DFT results

The reaction Si-Si + NH3 → Si-NH2 + H-Si of one molecule with one Si-Si bond in amorphous SiOₓ with x = 1.75 (modelled as Si40O70) (at one 2.31 Å bond picked as typical, with the attacked Si bonded to 3 O and 1 Si, and the leaving Si to 3 O and 1 Si at angles of 104°, 112° and 113° to the bond) was studied in rev-vdW-DF2 on r2SCAN+rVV10 geometries (remark: barely checked against measurements; the glass is a bond-switching model; other bonds change too; probably about 0.2 eV too low, to judge by coupled cluster on molecules; includes the molecule's move from another atom, where it may react more easily), where its E<sub>a</sub> (from the molecule's lowest state next to the bond) equals 2.82 eV. Within RPBE on r2SCAN geometries, vacancy-mediated migration of Pd in ScAl in Pm-3m (on Al's site, paired with a vacancy of Al) (remark: the same calculation in r2SCAN missed its lab check; the whole cell distorts, so it may depend on the cell's size; an upper bound) is found to have an activation energy for diffusion with a frozen-in vacancy concentration of 2.28 eV. Within unimolecular rate theory on PBE0-D3(BJ), gaseous Al(CH3)I2 (10 Pa in 100 Pa of N2) (remark: the same calculation in ωB97M-V missed its lab check on main-group rates) is found to have a log k upper limit (base 10, k in s⁻¹) for total one-step unimolecular decomposition at 100 °C of -27.0. One impact of a neutral 5 eV H atom on unpassivated a-Al<sub>2</sub>O<sub>3</sub> (incident along the normal, on a line that passes 0.79 Å from O 0.6 Å below the top and 0.88 Å from Al 1.2 Å below the top, slab at 0 K) was studied in r2SCAN molecular dynamics (remark: not checked against measurements; one trajectory, not a mean; a learned potential made the glass), where its number of unhealed bond breaks in the slab equals 0.00. Within rev-vdW-DF2, N<sub>2</sub>H<sub>4</sub> adsorbed on the Mo(321) surface precovered with 3.0 × 10^14 (CH<sub>3</sub>)<sub>3</sub>CN/cm² (1.67 nm² cell) (remark: the layer has a lower arrangement that the search missed; the search may have missed a lower arrangement of the layer) is found to have a net QTAIM charge on the adsorbate of 0.03 e, a change in work function due to adsorption of -0.40 eV and a harmonic ν<sub>max</sub> of the adsorbate of 3378 1/cm. Within BEEF-vdW on rescaled rev-vdW-DF2 geometries, H out-diffusion at Al-terminated RuAl(100) (the most weakly bound atom of an adsorbed layer of 9.8 H atoms/nm² (7 per cell), with the others left on the surface, from its most stable site 2.15 to 4.3 Å deep to that up to 2.15 Å deep) (remark: not checked against measurements; not the effective barrier, as the route passes a lower minimum that would trap the atom) is found to have a transition-state energy relative to the initial state, excluding zero-point energy of 0.28 eV. An ordered monolayer of the phosphonic acid C11H25O4P (R-PO(OH)2 → RPO3H* + ½ H2, R = 11-hydroxyundecyl) on pristine Ag(111) was studied in optB88-vdW on rev-vdW-DF2 geometries (remark: not checked against measurements; a small difference, which magnifies errors), where its ΔE per added molecule (3.47 → 3.97 molecules/nm², ΔE < 0 favorable) equals -3.0 eV and its ΔE per added molecule (3.97 → 4.63 molecules/nm², ΔE < 0 favorable) equals -2.4 eV. an O vacancy near the interface of an Al<sub>2</sub>O<sub>3</sub> and SiO<sub>2</sub> bilayer on Si(001), Al<sub>2</sub>O<sub>3</sub> outermost (2.2 Å into the amorphous SiO2 from interface 3, the second interface of SiO2 with Al2O3, at a site bonded to 1 Al + 1 Si) was studied in DFT-HSE06 (remark: one site in one model), where its M<sub>tot</sub> (spin) for charge state +1 equals 1 Bohr magnetons, its closest Si···Al approach across the vacancy at charge state +1 equals 3.40 angstrom and its largest Hirshfeld atomic magnetic moment, on Si, in charge state +1 equals 0.51 Bohr magnetons.